DFT results

With HSE06+D3(BJ), we obtain for Zr2TiSe3Te3 [Cm] a density of states within about 0.2 eV of the Fermi energy of 0.096 states/eV per atom.
With HSE, we obtain for Sc$_{2}$NiAl$_{4}$Ge$_{2}$ [I4/mmm, tetragonal] a density of states within about 0.2 eV of the Fermi energy of 0.278 states/eV per atom.
Calculations on HfCuSiAs [P4/nmm, tetragonal] with AM05 yield a density of states within about 0.2 eV of the Fermi energy of 0.176 states/eV per atom.
With r²SCAN, we obtain for a 2D sheet of HfTe [P4/nmm, tetragonal] (layer count 1) a density of states within about 0.2 eV of the Fermi energy of 0.724 states/eV per atom.
Calculations on Hf2NiSi2 [P4/mbm] with GGA-PBEsol yield a density of states within about 0.2 eV of the Fermi energy of 0.400 states/eV per atom, a G$_{VRH}$ of 100.4 GPa, a Young's modulus E in the Hill approximation of 251.9 GPa, an elastic stiffness constant C$_{11}$ of 259.1 GPa, an elastic stiffness constant C$_{12}$ of 120.2 GPa and an elastic stiffness constant C$_{13}$ of 126.9 GPa.
Calculations on Cu$_{3}$Sn [P6$_{3}$/mmc, hexagonal] with r2SCAN+SOC yield a density of states within about 0.2 eV of the Fermi energy of 0.250 states/eV per atom.
With r²SCAN, we obtain for Ba$_{2}$Pt$_{2}$Al [R-3m, rhombohedral] a density of states within about 0.2 eV of the Fermi energy of 0.675 states/eV per atom.
Calculations on the (010) surface of SrCuMnSe3 [P21/m] (5.9 Å film) with GGA-PBEsol yield a density of states within about 0.2 eV of the Fermi energy of 0.284 states/eV per atom, an electron spin polarization in an energy window around E$_{F}$ of 48.87 % and a maximum spin magnetic moment on a single atom of 3.687 μ_B.
With r²SCAN, we obtain for Ag$_{2}$TcI$_{6}$ [R-3, rhombohedral] a density of states within about 0.2 eV of the Fermi energy of 1.007 states/eV per atom.
With HSE, we obtain for TiNbAu [P4/nmm, tetragonal] a density of states within about 0.2 eV of the Fermi energy of 0.685 states/eV per atom.
Calculations on Rh$_{2}$In$_{5}$ [C2/m, monoclinic] with BEEF-vdW yield a density of states within about 0.2 eV of the Fermi energy of 0.312 states/eV per atom.
Calculations on the (100) surface of HfTiZnGa [I-4m2] (8.2 Å film) with r2SCAN+SOC yield a density of states within about 0.2 eV of the Fermi energy of 1.000 states/eV per atom.